Simulation summary

Formula	System	Functional	Remark	H–As stretching force constant for the nearest As atom [eV/Å²]	H–In stretching force constant for the nearest In atom [eV/Å²]	Bond-stretching force constant between hydrogen and each of its 2nd to 4th closest indium atoms [eV/Å²]
AsIn	H_i, q = +1	HSE06	rough, as an atom is too loosely held to be harmonic	15.1	0.5	0.0